Simulation summary

formula; system; theory; remark; result
hydroxylated α-Al2O3(0001) surface with 15.3 bridging OH groups per nm²; F atom (bonded to W) of intact adsorbed WF6, θ = 0.73 nm⁻²; r²SCAN ΔSCF on r²SCAN+rVV10 geometries; "not checked against measurements; a bond of the surface opens; less sure, as electrons probably drifted into a level that the hole pulls down"; "F 1s binding energy shift relative to F bonded to W in gas-phase WF6 -3.40 eV; F 1s BE shift due to final-state effects, referenced to F bound to W in WF6 vapor -1.30 eV"
clean (111) surface of iridium; "F atom (bonded to Mo; F-Mo 1.86 Å) of intact adsorbed MoF6, θ = 0.98 nm⁻²"; PBEsol ΔSCF on r²SCAN+rVV10 geometries; "not checked against measurements; partly dissociated, with a bond stretched by over 18%; a charge-transfer final state, so the main line may lie higher"; F 1s core-level shift (CLS) from F bound to Mo in gas-phase MoF6 after conversion to the vacuum scale by adding the adsorbate-free surface's work function -4.46 eV
O(2×2)/Ru(0001) surface with hcp-site O at 1/4 ML coverage; "F atom (in C4F5; bonded to C, and to Ru of the surface) of reacted hexafluorobutadiene (split into F (on Ru) and C4F5 (on O and Ru)), θ = 0.99 nm⁻²"; RPBE ΔSCF on r²SCAN+rVV10 geometries; "not checked against measurements; other products may be lower"; F 1s BE shift (adsorbate-free surface's work function added, ref. C-bound F in C4F6 gas, 1.31 Å from its non-H neighbor) -4.19 eV
TiN(111) slab capped by a complete O plane in place of the next N plane, with one O–H bond per three capping O atoms; "F atom (bonded to B; accepting an H bond from O; one of 3 alike) of intact adsorbed BF3, θ = 1.08 nm⁻²"; PBEsol ΔSCF on r²SCAN+rVV10 geometries; "not checked against measurements; an idealized termination"; F 1s core-level shift (CLS) from F bound to B in gas-phase BF3 after conversion to the vacuum scale by adding the adsorbate-free surface's work function -5.07 eV
4H-silicon carbide; Cl_C–F_i center, 4H polytype, charge +2, on the C site with 4 Si at 1.89 Å, atom: F with 3 Si at 1.82 to 2.16 Å, 1 Cl at 2.25 Å and 4 C at 2.31 to 2.35 Å, part of the defect; r²SCAN ΔSCF; such values missed their lab check, which had only other elements; "F 1s core-level binding energy shift relative to substitutional F on the C site in charge state +1 -0.87 eV; initial-state contribution to the F 1s core-level shift relative to substitutional F on the C site in charge state +1 -0.90 eV; final-state relaxation contribution to the F 1s BE shift (reference: F on the C sublattice at charge +1) 0.03 eV"
OH-terminated m-HfO2(-111) (terminal OH: 2.3 nm⁻², bridging OH: 2.3 nm⁻²); "F atom (in C5HF6O2; bonded to C; one of 6 alike) of reacted hexafluoroacetylacetone (enol) (split into C5HF6O2 (on Hf) and H (on O)), θ = 0.76 nm⁻²"; PBEsol ΔSCF on r²SCAN+rVV10 geometries; "not checked against measurements; other products may be lower"; F 1s binding energy minus that of F bonded to C in gaseous hexafluoroacetylacetone at 1.35 Å from its non-hydrogen neighbor -0.96 eV
wurtzite zinc oxide; Cu_Zn–F_O center, charge 0, atom: F with 3 Zn at 2.06 to 2.08 Å, part of the defect; r²SCAN ΔSCF; such values missed their lab check, which had only other elements; "F 1s core-level binding energy shift relative to substitutional F on the O site in charge state +1 -0.75 eV; initial-state contribution to the F 1s core-level shift relative to substitutional F on the O site in charge state +1 -0.82 eV; final-state relaxation contribution to the F 1s BE shift (reference: F on the O sublattice at charge +1) 0.07 eV"
α-quartz silica; F_i, charge -1, atom: F with 1 Si at 1.72 Å, part of the defect; r²SCAN ΔSCF; such values missed their lab check, which had only other elements; "F 1s core-level binding energy shift relative to substitutional F on the O site in charge state +1 -7.30 eV; initial-state contribution to the F 1s core-level shift relative to substitutional F on the O site in charge state +1 -7.20 eV; final-state relaxation contribution to the F 1s BE shift (reference: F on the O sublattice at charge +1) -0.10 eV"
Si(100)-(2×1) with the dangling bond of every dimer atom saturated by one H; "F atom (in FN; bonded to N) of reacted NF3 (split into FN (on Si) and 2 × F (on Si)), θ = 0.85 nm⁻²"; HSE06 ΔSCF on r²SCAN+rVV10 geometries; "not checked against measurements; other products may be lower; less sure, as electrons probably drifted into a level that the hole pulls down"; F 1s binding energy shift relative to F bonded to N in gas-phase NF3 -5.02 eV
Mo(110), with half a layer of O in threefold hollows (2×1); "F atom (bonded to Si; F-Si 1.61 Å) of intact adsorbed SiF4, coverage 0.89 per nm²"; PBEsol ΔSCF on r²SCAN+rVV10 geometries; "not checked against measurements; partly dissociated, with a bond stretched by over 18%; at best metastable, as a reacted form is lower"; F 1s core-level shift (CLS) from F bound to Si in gas-phase SiF4 after conversion to the vacuum scale by adding the adsorbate-free surface's work function -3.94 eV
clean NiSi(010) (Pnma setting, b the shortest axis); "F atom (in C4F6, which has no bond to the surface; bonded to C; F-C 1.30 Å; one of 2 alike) of reacted octafluorocyclobutane (split into C4F6 (with no bond to the surface) and 2 × F (on Si)), θ = 0.89 nm⁻²"; PBEsol ΔSCF on r²SCAN+rVV10 geometries; "not checked against measurements; the thin slab distorts; the surface is metastable, as it has a lower form; other products may be lower; a charge-transfer final state, so the main line may lie higher"; F 1s core-level shift (CLS) from F bound to C in gas-phase C4F8 after conversion to the vacuum scale by adding the adsorbate-free surface's work function -1.70 eV
clean (110) surface of tungsten; "F atom (bonded to Mo, and to W of the surface; one of 2 alike) of intact adsorbed MoF6, θ = 0.88 nm⁻²"; RPBE ΔSCF on r²SCAN+rVV10 geometries; "not checked against measurements; partly dissociated, with a bond stretched by over 18%; at best metastable, as a reacted form is lower"; F 1s core-level shift (CLS) from F bound to Mo in gas-phase MoF6 after conversion to the vacuum scale by adding the adsorbate-free surface's work function -3.82 eV
bare C54-TiSi2(001); "F atom (bonded to C, and to Ti of the surface; F-C 1.33 Å, F-surface Ti 2.41 Å) of intact adsorbed hexafluorobutadiene, coverage 0.64 per nm²"; r²SCAN ΔSCF on r²SCAN+rVV10 geometries; "not checked against measurements; the thin slab distorts; the surface is metastable, as it has a lower form; at best metastable, as a reacted form is lower"; "F 1s BE shift (adsorbate-free surface's work function added, ref. C-bound F in C4F6 gas, 1.31 Å from its non-H neighbor) -1.84 eV; initial-state part of the F 1s shift (relative to F bonded to C in gaseous C4F6, 1.31 Å from its heavy neighbour, after adding the adsorbate-free surface's work function) 0.75 eV; final-state (screening) part of the F 1s shift (relative to F bonded to C in gaseous C4F6, 1.31 Å from its heavy neighbour, after adding the adsorbate-free surface's work function) -2.59 eV"
clean amorphous InGaZnO4 surface; F atom (bonded to Si, and to Ga of the surface) of intact adsorbed SiF4, θ = 0.86 nm⁻²; r²SCAN ΔSCF on r²SCAN+rVV10 geometries; "not checked against measurements; one small patch, and a learned potential made the glass"; "F 1s binding energy shift relative to F bonded to Si in gas-phase SiF4 -3.02 eV; initial-state component of the F 1s binding energy shift with respect to F bound to Si in gaseous SiF4 -0.78 eV; F 1s BE shift due to final-state effects, referenced to F bound to Si in SiF4 vapor -2.24 eV"